r2SCAN predicts that BaPtV2O8 (C2/m) has an effective mass of electrons along the crystallographic b axis of 1.1 m_e, an electron effective mass at 4° from the a axis of 1.5 m_e and an electron effective mass in a direction tilted 4 degrees from the perpendicular to the ab plane of 9.9 m_e. r2SCAN predicts that MgAlIO6 (P-31c) has an in-plane (ab) electron effective mass of 0.55 m_e and a me* along c of 0.79 m_e. r2SCAN gives BaSrGa4O8 (Imm2) a me* along c of 0.35 m_e, an effective mass of electrons along the crystallographic b axis of 0.37 m_e and a me* along a of 0.42 m_e. r2SCAN predicts that KCO₂N₆ (#2) has an effective electron mass at 2° to the [110] direction of 2.0 m_e, an effective electron mass at 18° to the [11̄0] direction of 3.4 m_e and an electron effective mass in a direction tilted 6 degrees from the perpendicular to the ab plane of 18 m_e. r2SCAN gives TlScSnF₆ (#143) an in-plane (ab) electron effective mass of 1.2 m_e and a me* along c of 1.1 m_e. r²SCAN+rVV10 predicts that C₁₂H₁₈F₄O₆ (#18) has a me* along a of 2.6 m_e. r²SCAN+rVV10 predicts that C₁₁H₄O₃S₂ (#4) has an effective mass of electrons along the crystallographic b axis of 1.6 m_e, an electron mass 11° off the c-axis of 2.6 m_e and an effective mass of conduction electrons along a direction inclined 11° to the reciprocal lattice vector a* of 4.8 m_e. r²SCAN+rVV10 gives Na₃Y₃HfSe₈ (#166) an in-plane (ab) electron effective mass of 0.49 m_e and a me* along c of 1.9 m_e. r2SCAN predicts that Li₂Ge₄O₉ (#29) has a me* along c of 0.41 m_e, a me* along a of 0.44 m_e and an effective mass of electrons along the crystallographic b axis of 0.45 m_e. r²SCAN+rVV10 predicts that C₆H₃ClF₃NO (#14) has an effective mass of electrons along the crystallographic b axis of 17 m_e and an electron mass 5° off the c-axis of 34 m_e. r²SCAN+rVV10 gives C₁₁H₉F₂N₅OS (#2) an effective electron mass at 16° to the [011̄] direction of 3.9 m_e and an effective electron mass at 7° to the [011] direction of 6.3 m_e. r2SCAN predicts that K₂CuCl₂F₂ (#64) has a me* along c of 6.8 m_e, a me* along a of 8.4 m_e and an effective mass of electrons along the crystallographic b axis of 12 m_e.